Computed values

r²SCAN+rVV10 run on CsSiO2(OH) [Cc] finished: average volume per atom = 15.0 Å³/atom